[r2SCAN+rVV10] Sr7PbBi2O2 [I4/mmm]: net magnetic moment μ = 0.00 μ_B/atom
[r2SCANh] ordered Sn₀.₅Ge₀.₅NbP₃O₁₂ [R3]: net magnetic moment μ = 0.00 μ_B/atom
[r²SCAN] K₃SbS₃ [P2₁3]: net magnetic moment μ = 0.00 μ_B/atom
[r²SCAN] spinel Lu₂MgSe₄: net magnetic moment μ = 0.00 μ_B/atom
[r²SCAN] intermetallic Sc₄Rh₃Cu [P4/mmm]: net magnetic moment μ = 0.00 μ_B/atom
[r2SCAN+rVV10] KAgTeS3 [P21/c]: net magnetic moment μ = 0.00 μ_B/atom
[r²SCAN] yttrium cobalt silicide YCoSi₂ [Cmcm]: net magnetic moment μ = 0.00 μ_B/atom
[r2SCAN+U] CaFe₃Si₄O₁₂ [C2]: net magnetic moment μ = 0.00 μ_B/atom
[optB86b-vdW] GeSiSe3 [P21/c]: net magnetic moment μ = 0.00 μ_B/atom
[r²SCAN] zirconium carbide Zr₃₂C₃₁ [Pm3̄m]: net magnetic moment μ = 0.00 μ_B/atom
[r²SCAN] Cu16Fe8Si7PSe32 [C2] (remark: the magnetic order is undecided): net magnetic moment μ = 0.00 μ_B/atom
[r2SCAN+D4] ScSe₂S [Cmcm]: net magnetic moment μ = 0.00 μ_B/atom
[r²SCAN] intermetallic MgZr₃Co₈ [R3m]: net magnetic moment μ = 0.74 μ_B/atom
[r2SCAN+rVV10] scandium niobium carbide ScNbC₂ [R3̄m]: net magnetic moment μ = 0.00 μ_B/atom
[r²SCAN] platinum tin sulfide PtSnS [Pca2₁]: net magnetic moment μ = 0.00 μ_B/atom
[GGA-PBEsol] Sr₃PrMg₈(PO₄)₈ [P1] (remark: 4f moments left out; the magnetic order is undecided): net magnetic moment μ = 0.02 μ_B/atom
[r²SCAN] HfSiS [P4/nmm]: net magnetic moment μ = 0.00 μ_B/atom
[r2SCAN+U+rVV10] CaLaFeWO₆ [P1]: net magnetic moment μ = 0.00 μ_B/atom
[HSE06+D3] wurtzite AlN [P63mc]: net magnetic moment μ = 0.00 μ_B/atom
[r²SCAN] PaSbO₅ [Cmce]: net magnetic moment μ = 0.00 μ_B/atom
[r²SCAN] strontium rhodium antimonide SrRh₆Sb₄ [P6̄m2]: net magnetic moment μ = 0.00 μ_B/atom
[r²SCAN] uranium nickel germanide UNi₆Ge₄ [P6̄m2]: net magnetic moment μ = 0.32 μ_B/atom
[r²SCAN] Ag8Al7TaO16 [P-3m1]: net magnetic moment μ = 0.00 μ_B/atom
[r2SCAN+rVV10] VNi6Al [Fm-3m] (remark: the magnetic order is undecided): net magnetic moment μ = 0.02 μ_B/atom